DFT results

Compound & Symmetry & System & Theory & Remark & Result \\
\hline
Zn₄MgS₂Se₃ & R3m, No. 160 & - & PBEsol & - & volume per atom 21.8 Å3/atom \\
Ru₂LaGe₂ & I4/mmm, No. 139 & - & r2SCAN & - & (ρλ)_c 10.47 10⁻¹⁶ Ω m² \\
RbBe2F5 & C2 & - & r²SCAN+D4 & - & low-frequency dielectric constant 4.4 \\
B19 AuTi martensite & - & +1.5% (001) biaxial strain & HSE06 & doubtful: the average over energy may be far from the value at the Fermi level itself, and can even change the other way & N(E) within ~0.2 eV of EF 0.498 states/eV per atom \\
VInCaF₆ & P312, No. 149 & - & PBEsol+DMFT & - & calculated band-gap energy 1.42 eV \\
SnPb₃STe₃ & R3m, No. 160 & - & AM05 & - & volume per atom 30.9 Å3/atom \\
ordered BeTe₀.₂₅S₀.₇₅ & Pm, No. 6 & - & r²SCAN+rVV10 & - & minimum optical phonon frequency ω_min at the Γ point (imaginary modes negative) 102.5 cm^-1 \\
Ba2ZnTeO6 & Fm-3m & - & r2SCAN & - & low-frequency dielectric constant 18.3 \\
Zr₂CaTeO₈ & Cmmm, No. 65 & - & SevenNet-l3i5+D3(BJ) (machine-learned potential) & - & ΔEf -2.59 eV/atom \\
InGaAl2P3Sb & Cm & - & PET-OMat-S (machine-learned potential) & - & volume per atom 24.2 Å3/atom \\
LaCuSi3 & I4mm & - & RPA@r²SCAN & - & ΔEf -0.33 eV/atom \\
LiCsTeCl₆ & P312, No. 149 & - & PET-MAD-S 1.6 (machine-learned potential) & without LO-TO splitting & highest Γ-point phonon frequency 307 cm^-1 \\